DFT results

| compound | symmetry | case | theory | remark | result |
|---|---|---|---|---|---|
| AlGa₃In₂Sb₆ | P1 | - | HSE06 | - | calculated band gap 0.73 eV |
| CaCu₃Mg₂ | P4/mmm | - | r2SCAN | - | energy of formation -0.01 eV/atom |
| Hg2ZnSe3 | P3m1 | at 8 GPa | Stillinger-Weber (force field) | - | lowest optical phonon at the zone centre (negative if imaginary) 40.87 cm⁻¹ |
| P₄V | C2/c | -2.4% biaxial strain in the (100) plane | HISS | - | lowest optical phonon at the zone centre (negative if imaginary) -115.5 cm⁻¹ |
| AgBr₂Rb₃ | I4/mmm | - | r2SCAN | - | volume 43.3 Å³/atom |
| As₄Ga₃In₃Sb₂ | Cm | - | HSE06 | - | volume 27.5 Å³/atom |
| AuCsIRb | F-43m | - | HSE06 | - | calculated band gap 3.47 eV |
| 2H delafossite AgAlO₂ | - | - | LDA | - | mean electron mass 0.52 m_e |
| Ca₂CdP₂ | P3m1 | - | PBEsol | - | shear modulus (Hill average) 29.72 GPa; Young's modulus (Hill average) 75.07 GPa; elastic constant C11 98.38 GPa; elastic constant C12 40.77 GPa; elastic constant C13 38.00 GPa |
| Mg2HgSeTe2 | Cm | - | HSE12s | - | mean electron mass 0.16 m_e |
| ordered BaSe₀.₅S₂.₅ | C2 | - | PBEsol | - | mean electron mass 0.68 m_e |
| AlAs₄BIn₂ | Amm2 | +2.25% biaxial strain in the (001) plane | r2SCAN0 | - | energy relative to the unstrained cell 8.335 meV/atom; mean in-plane stress, positive in tension 2.551 GPa |
| CaF2-type NiSi₂ | - | - | PET-OMAD-S (machine-learned potential) | - | longitudinal speed of sound in a polycrystal 6.749 km/s; transverse speed of sound in a polycrystal 3.188 km/s; elastic Debye temperature 453.2 K |
| rock-salt InSe | Fm-3m | +1.5% biaxial strain in the (001) plane | TPSS | doubtful: the k-mesh, or the interpolation on it, may be too coarse | energy relative to the unstrained cell 2.811 meV/atom; mean in-plane stress, positive in tension 0.799 GPa |
| Ag₂PdY₃ | P4/mmm | - | HSE06 | - | volume 23.3 Å³/atom |
| AsIrTe | Pmn2₁ | +2% biaxial strain in the (100) plane | SCAN0 | - | energy relative to the unstrained cell 15.18 meV/atom; mean in-plane stress, positive in tension 6.250 GPa |
| Co2FeAl | Fm-3m | +1.5% uniaxial strain along [111] | PBEsol | without LO-TO splitting | top optical phonon 362 cm-1 |
| O₂Ti | P-3m1 | - | vdW-DF2 | - | highest zone-centre vibration of the computed cell 596.8 cm⁻¹ |
| Au₂CrFePd₈ | Fmmm | - | PET-OMat-S (machine-learned potential) | not the ground state | bulk modulus 134 GPa |
| NiPRu | P-62m | - | PBEsol | - | energy of formation -0.56 eV/atom |
| Cu3Au-type Ir₃Nb | - | +1.5% biaxial strain in the (001) plane | AM05 | - | density of states within about 0.2 eV of the Fermi level 0.418 states/eV per atom; mean Fermi velocity 5.858 10⁵ m/s; energy relative to the unstrained cell 12.00 meV/atom; mean in-plane stress, positive in tension 8.677 GPa |
| CoHfMoTi | P4mm | - | PBEsol | - | bulk modulus 176 GPa |
| epsilon-Au₃In | - | -3% uniaxial strain along [001] | PET-MAD-S 1.6 (machine-learned potential) | without LO-TO splitting | top optical phonon 137 cm-1 |
| Co₃Nb₂NiSi₄ | C222 | - | vdW-DF-C09 | - | net moment 0.02 μB/atom |